NbTaScLuO8 (P2, No. 3), +4.5% biaxial strain parallel to (010), zero out-of-plane strain | PBEsol | mean NN distance 2.005 Å | minimum distance from Lu to its nearest neighbors 2.230 Å | longest Lu bond length in the first coordination shell 2.329 Å
VNb2TaO10 (Amm2, No. 38), +2% biaxial strain parallel to (100), zero out-of-plane strain | PBEsol | mean NN distance 1.819 Å | minimum distance from O to its nearest neighbors 1.718 Å | longest O bond length in the first coordination shell 2.000 Å